Calculated properties

Formula	Space group	System	Theory	Remark	Maximum zone-center phonon frequency (no LO-TO splitting) [cm⁻¹]
Ge5S2Se6Te2	P3m1	-	rVV10	without LO-TO splitting	321
Sn2S3Te	P-3m1	ε_biax = +1% in the (0001) plane	r2SCAN+D3(BJ)	without LO-TO splitting	306